DFT results

r²SCAN predicts that NaGaAs (space group C2/m) (remark: without LO-TO splitting) has a highest phonon wavenumber at q = 0 (without LO–TO splitting) of 263 cm⁻¹.

r²SCAN gives CaIn₂P₂ (space group R3̄m) (remark: without LO-TO splitting) a highest phonon wavenumber at q = 0 (without LO–TO splitting) of 286 cm⁻¹.

LDA gives Pb₂MnI₆ (space group P3̄1m) (remark: without LO-TO splitting) a highest phonon wavenumber at q = 0 (without LO–TO splitting) of 146 cm⁻¹.

rVV10 predicts that Al₄Se₄BrClI₂ (space group P1) (remark: without LO-TO splitting) has a highest phonon wavenumber at q = 0 (without LO–TO splitting) of 500 cm⁻¹.

rVV10 predicts that Mo2CrS2Se4 (space group P3m1) (remark: not the ground state; doubtful; without LO-TO splitting) has a highest phonon wavenumber at q = 0 (without LO–TO splitting) of 429 cm⁻¹.

HISS predicts that CdRh₂Sn (space group Fm3̄m) (remark: without LO-TO splitting) has a highest phonon wavenumber at q = 0 (without LO–TO splitting) of 188 cm⁻¹.

PBEsol gives MgZn2In2O6 (space group R3m) (+2% biaxial strain in the (11-20) plane, other dimensions held) (remark: without LO-TO splitting) a highest phonon wavenumber at q = 0 (without LO–TO splitting) of 665 cm⁻¹.

EAM (force field) gives CuAl2-type Ta2Ni (space group I4/mcm) (+3% biaxial strain in the (001) plane, other dimensions held) (remark: without LO-TO splitting) a highest phonon wavenumber at q = 0 (without LO–TO splitting) of 287 cm⁻¹.

HSE06 gives Ni5GeAl (space group P4/mmm) (remark: doubtful: it relaxed to a cell whose proportions differ from the given one's by over 8%; without LO-TO splitting) a highest phonon wavenumber at q = 0 (without LO–TO splitting) of 370 cm⁻¹.

PBEsol predicts that Ca₂LaNbO₆ (space group R3) (remark: without LO-TO splitting) has a highest phonon wavenumber at q = 0 (without LO–TO splitting) of 713 cm⁻¹.

SevenNet-0+D3(BJ) (machine-learned potential) gives downeyite (SeO₂) (remark: without LO-TO splitting) a highest phonon wavenumber at q = 0 (without LO–TO splitting) of 869 cm⁻¹.

optB88-vdW gives MgLaCu2 (space group Fm-3m) (+2.4% biaxial strain in the (111) plane) (remark: doubtful: the result may have an error that comes from the set-up or the analysis; without LO-TO splitting) a highest phonon wavenumber at q = 0 (without LO–TO splitting) of 254 cm⁻¹.